crystal; system; functional; remark; IR band intensity per simulation cell (electric field along the surface normal) [km/mol]
Si0.5Ge0.5(100) decorated with OH on each dimer's Si atom and H on its Ge atom, zigzag along the row; "band of the Mo-O stretch of O bonded to Mo and Si (mixed with the Si-O stretch of O bonded to Mo and Si; one mode per cell) at the reacting site after the step O-H* + MoO2Cl2 → O-MoO2Cl* + HCl, 1.2 nm² surface cell"; rev-vdW-DF2; "not checked against measurements; one random arrangement of the alloy; the product may have lower forms"; 110